* sodium tetrathiotantalate (I-42m): SevenNet-0 (machine-learned potential) polycrystalline shear modulus in the Voigt-Reuss-Hill approximation 5.30 GPa, aggregate Young's modulus Y (VRH) 14.73 GPa, elastic modulus C11 27.17 GPa, elastic modulus C12 17.77 GPa, elastic modulus C13 19.75 GPa, elastic modulus C33 32.31 GPa